DFT results

- bare Rh(111), surface Rh atom (bonded to 9 Rh, and to N of the adsorbate; 0.1 Å above the adsorbate-free surface's top heavy atom; one of 2 alike) beside intact adsorbed N2H4, coverage 1.01 per nm²: RPBE ΔSCF on r2SCAN+rVV10 geometries core-level Rh 3d5/2 binding energy (from the Fermi level, calibrated to one measured line) 307.13 eV, core-level Rh 3d5/2 binding-energy shift (relative to the substrate's own line) -0.09 eV